Computed values

BaAg2Ga2 (I4/mmm) by DFT-r2SCAN => DOS at the Fermi level 0.45 per eV per atom
Li6VCl8 Suzuki phase by r2SCAN+U => EFG V_zz (Li) 0.007 ×10²¹ V/m², asymmetry parameter η of the Li EFG tensor 0.34, Li NQCC (absolute value) 0.0064 MHz, highest-frequency Li NQR line 0.0033 MHz, EFG V_zz (V) 0.00 ×10²¹ V/m²
Ba2YbCu3O7 (No. 47) by DFT-r2SCAN => 5p-projected electron count per Ba site in the occupied bands 5.9, E_F-referenced center of mass of the occupied Ba 5p partial DOS -10.89 eV, 5d-projected electron count per Yb site in the occupied bands 1.2, E_F-referenced center of mass of the occupied Yb 5d partial DOS -3.95 eV, 4f-projected electron count per Yb site in the occupied bands 13.1, E_F-referenced center of mass of the occupied Yb 4f partial DOS -1.80 eV
Ba3ScSb3 (P21/c) by r2SCAN+rVV10 => energy spacing of the two uppermost valence bands 0.00 eV
CsCuFe2I8 (No. 12) by r2SCAN+U+rVV10 => 5p-projected electron count per I site in the occupied bands 5.4, occupied I 5p band center relative to the valence band maximum -2.13 eV
Sc2Pt2Zn (No. 127) by DFT-r2SCAN => hyperbolic spectral bandwidth Δ(ħω) 0.00 eV, mean ε2 over 800–2500 nm (interband only, no Drude term) 42
La2RuCu3Ga4 (No. 115) by DFT-r2SCAN => EFG V_zz (La) 1.11 ×10²¹ V/m², asymmetry parameter η of the La EFG tensor 0.34, La NQCC (absolute value) 5.53 MHz, highest-frequency La NQR line 1.17 MHz
Cs2LaBiS4 (No. 10) by r2SCAN+rVV10 shifted to the HSE06 gap => photon energy at which the direct absorption coefficient reaches 1 μm⁻¹ 3.04 eV, computed absorption onset relative to the band gap 0.47 eV, photon energy at which the direct absorption coefficient reaches 10 μm⁻¹ 3.53 eV, direct-transition absorption coefficient α(589 nm) 0.00 per μm, η_max of an ideal 0.5 μm thick solar cell (direct transitions only) 3.6 %
La2Ni3GaGe4 (No. 115) by DFT-r2SCAN => mean Bader atomic volume of lanthanum 20.8 Å^3, mean Bader atomic volume of nickel 14.8 Å^3, mean Bader atomic volume of gallium 16.2 Å^3, mean Bader atomic volume of germanium 18.6 Å^3
HfSnSi2O7 (C2) by DFT-r2SCAN => electron effective mass for density of states calculations 1.4 m₀, N_c at room temperature 4.2e+19 per cm³, energy of the next conduction band above the lowest one 1.06 eV, effective mass of holes 2.4 m₀, density-of-states mass m_d* for holes 3.8 m₀, valence band effective density of states N_v at room temperature 1.9e+20 per cm³
CrAl3 (Pm-3m) by DFT-r2SCAN => μ_0M_s 0.57 T, spin polarisation at the Fermi level 4 %
Sr3SbBO3 (P63/mmc) by DFT-HSE06 => computed bandgap 2.93 eV
CrCm2SbO7 (Imma) by r2SCAN+U => heat of formation -2.80 eV atom⁻¹
BaMg2PtSi (I4mm) by DFT-r2SCAN => computed band-gap energy (incl. SOC) 0.00 eV
UPS (No. 129) by DFT-r2SCAN => absolute value of the spin moment μ_S at the U site (SOC included) 2.05 μB, total spin magnetic moment with spin-orbit coupling 2.31 μB per formula unit
Sc4Ni2RuGa (No. 166) by DFT-r2SCAN => shear modulus G 52.8 GPa, Young's modulus E 137 GPa, transverse contraction ratio 0.30, density 5.84 g/cm3, bulk modulus under hydrostatic loading 112 GPa, A^U 0.18